Simulation summary

Calculations on the gas-phase abstraction Ti(N(CH3)2)2Cl2 + H → Ti(CH3NCH2)(N(CH3)2)Cl2 + H2 with ωB97X-D3(BJ) yield an internuclear separation of the reacting C–H bond in the first reactant of 1.11 Å, a MBO of the reacting C–H bond in reactant 1 of 0.95, a Hirshfeld charge q_Ti in reactant 1 of 0.45 e and a Hirshfeld charge q(C) at the first reactant's reaction site of -0.05 e.

Calculations on one impact of a neutral 50 eV Ar atom on reconstructed β-Si3N4(0001) without any termination (impinging along the normal 0.1 Å from the top atom (N), path 0.10 Å from N at the top and 1.47 Å from Si sunk 0.6 Å below the top, 0 K substrate) with r2SCAN molecular dynamics (remark: one trajectory, not a mean) yield a projectile–N d_min over the whole run of 1.27 Å, a projectile–Si d_min over the whole run of 1.93 Å, a max. recoil energy (target Si atoms) of 3.08 eV and a max. recoil energy (target N atoms) of 21.69 eV.

Calculations on V_O–Mg_Ti in rutile TiO2 (charge -1, spin 1/2, about C1 symmetry, nucleus: Ti with 6 O at 1.91 to 2.03 Å, 3.53 Å from the atom with the most spin, mean of 2 alike) with DD-PBE0 on HSE06 geometries yield a Voronoi atomic spin population ρ of 0.020 electrons.

Calculations on a SnSSe monolayer (S-Sn-Se from the bottom) on ZrS2, the upper layer displaced by 5/6 of the long diagonal of the cell relative to AbC CaB stacking (AbC AbC at 1/3, sites lettered bottom first, anions capitalized, common strained lattice) with r2SCAN+rVV10 (remark: not checked against measurements) yield a ΔE relative to AbC AbC stacking of 51.55 meV per unit cell, an interlayer distance between facing atomic planes of 3.404 Å and an electrostatic potential jump from the vacuum below to the vacuum above of 358.4 mV.

Calculations on a single Ni atom adsorbed on free-standing monolayer 2H-WS2 under −2% biaxial strain with r2SCAN+rVV10 (remark: not checked against measurements) yield a binding energy of the free neutral atom to the sheet (positive if bound) of 2.92 eV.

Calculations on an N atom (in C8H26HfN4; bonded to H, 2 C and Hf; donating an H bond to O; one of 2 alike) of reacted Hf(NMe2)4 (turned into C8H26HfN4 (with H2 from the slab, on O)) on AlN(0001) slab with a mixed top termination of 75% Al–OH and 25% Al–H2O (adsorbed at a surface density of 1.00 × 10¹⁴ per cm²) with r2SCAN on r2SCAN+rVV10 geometries (remark: the slab has an unscreened polarization field; the surface is metastable, as it has a lower form; other products may be lower) yield a ground-state q_Bader(N) of -1.28 e, a q_Bader(N) with the core hole (hole charge included) of -1.23 e, a core-hole-induced increase in the adsorbate's Bader electron count (overestimates CT) of 0.13 and a spread of initial-state N 1s binding-energy shifts over like sites (maximum minus minimum) of 0.24 eV.

Calculations on gaseous Rh(Me-amd)(cod) (name: (1,5-cyclooctadiene)(N,N'-dimethylacetamidinato)rhodium) with binary-encounter-Bethe (BEB) theory on G0W0 levels//ωB97X-D3(BJ) (remark: not checked against measurements) yield a σ_ion (total, electron impact, 8 eV) of 0.407 Å², a σ_ion (total, electron impact, 10 eV) of 2.21 Å², a σ_ion (total, electron impact, 12 eV) of 4.71 Å², a σ_ion (total, electron impact, 15 eV) of 9.91 Å², a σ_ion (total, electron impact, 20 eV) of 19.9 Å² and a σ_ion (total, electron impact, 30 eV) of 33.9 Å².

Calculations on Na_Zn–N_O in wurtzite ZnO (P6_3mc) (charge +2, spin 1, about C1 symmetry, nucleus: O with 1 N at 1.25 Å, 1 Zn at 2.11 Å and 1 Na at 2.21 Å, 1.25 Å from the atom with the most spin) with HSE06 yield a net p-electron spin within the atom's projector augmented-wave sphere of 0.494 electrons.

With HSE06 on r2SCAN geometries, we obtain for an In atom (bonded to 5 O; 3.62 Å from the defect) at an O vacancy (charge +2; the missing O was bonded to 1 In and 2 Ga; nearest metals Ga at 2.1 Å, In at 2.2 Å, Ga at 2.6 Å, Ga at 2.8 Å and In at 3.6 Å) in amorphous In-Ga oxide (In:Ga = 2:1) (remark: such values missed their lab check, which had only other elements; a learned potential made the glass; includes a lasting rearrangement of the glass; the sign means little, as η is near 1) a C_Q (e²qQ/h) of ¹¹⁵In of -323 MHz.

With RPBE on rescaled PBEsol geometries, we obtain for (0001) cleavage with Bi replacing Co atoms at the fracture plane in hexagonal Co (P6_3/mmc) (bismuth sheet concentration 4.78/nm², equivalent to 1 in every 4 primitive planar cells, neutral supercell, split at an interlayer distance of 1.98 Å) (remark: not checked against measurements) a relaxed work of separation W_sep (both surfaces combined) of 1.142 J/m2.

Calculations on indium diffusing interstitially in cubic TaC (Fm-3m) with r2SCAN yield a q_Bader(In) at the transition state of 0.79 e, a μ(In) at the transition state of 0 μ_B, a transition-state relaxation volume of 30.6 Å3, a minimum In-C distance at the transition state of 1.97 Å and a minimum In-Ta distance at the transition state of 2.35 Å.

Calculations on an O atom (neighbours Zn at 2.08 Å (which has 5 O), In at 2.11 Å (6 O), In at 2.11 Å (5 O), In at 2.50 Å (6 O)) in a-InZnO (In:Zn = 2:1) (defect-free, melt-quenched sample 5, broadened by 1 eV, energy scale aligned to the experimental peak of ZnO) with LAK with a full core hole on r2SCAN geometries (remark: not checked against measurements; a learned potential made the glass) yield a X-ray absorption cross-section σ at O K-edge peak 1 of 3 of 1.19 Mb, an O K-edge absorption cross section at the 2nd of 3 peaks of 0.82 Mb and a peak absorption cross section σ_peak at the oxygen K edge (3rd peak out of 3) of 0.55 Mb.